According to r2SCAN+rVV10, DyScSb (space group P4/nmm) has an imaginary part of the interband dielectric function at 0.5 eV of 22, an imaginary part of the interband dielectric function at 0.75 eV of 19, an imaginary part of the interband dielectric function at 1 eV of 21, an imaginary part of the interband dielectric function at 1.25 eV of 16, an imaginary part of the interband dielectric function at 1.5 eV of 13 and an imaginary part of the interband dielectric function at 2 eV of 11.
According to r2SCAN meta-GGA, Mg$_4$Ga$_3$ (space group P$\bar{3}$) has a calculated density of 3.73 g/cc.
According to r2SCAN meta-GGA, Hg(AsF6)Cl (space group C2) has an absolute value of the nuclear quadrupole coupling constant of chlorine of 49.6 MHz and a highest nuclear quadrupole resonance frequency of chlorine of 26.2 MHz.
At the r2SCAN meta-GGA level, CeCrOS$_2$ (space group C2/m) shows a mean atoms-in-molecules (AIM) basin volume for Ce of 17.7 Å³, a mean atoms-in-molecules (AIM) basin volume for Cr of 9.6 Å³, a mean atoms-in-molecules (AIM) basin volume for O of 11.7 Å³ and a mean atoms-in-molecules (AIM) basin volume for S of 22.9 Å³.
According to r2SCAN+rVV10, Ag$_2$AuGeTe$_4$ (space group I$\bar{4}$2m) has an average net Bader charge per Ag atom of 0.11 e, an average net Bader charge per Au atom of -0.24 e, an average net Bader charge per Ge atom of 0.42 e and an average net Bader charge per Te atom of -0.10 e.
According to r2SCAN+rVV10, La$_3$NTeSe (space group P2$_1$/m) has a nitrogen electric field gradient (V$_{zz}$) of -1.05 ×10²¹ V/m², an asymmetry parameter of the electric field gradient at N of 0.10, an absolute value of the nuclear quadrupole coupling constant of nitrogen of 0.518 MHz, a highest nuclear quadrupole resonance frequency of nitrogen of 0.402 MHz, a tellurium electric field gradient (V$_{zz}$) of 5.69 ×10²¹ V/m² and an asymmetry parameter of the electric field gradient at Te of 0.23.
According to r2SCAN meta-GGA, Mg3Zn2In (space group P4/mmm) has a 3d orbital population per Zn atom (occupied states) of 10, a barycentre of the filled part of the Zn 3d band referenced to the Fermi energy of -7.73 eV, a 5s orbital population per In atom (occupied states) of 1.5, a barycentre of the filled part of the In 5s band referenced to the Fermi energy of -5.49 eV, a 5p orbital population per In atom (occupied states) of 2.9 and a barycentre of the filled part of the In 5p band referenced to the Fermi energy of -3.10 eV.
At the r2SCAN+U level, Sr3CaCuCo3O12 (space group Pm) shows a minimum cobalt–oxygen bond distance d$_{min}$ of 1.79 Å, a minimum copper–oxygen bond distance d$_{min}$ of 1.92 Å, a minimum calcium–oxygen bond distance d$_{min}$ of 2.39 Å and a minimum strontium–oxygen bond distance d$_{min}$ of 2.47 Å.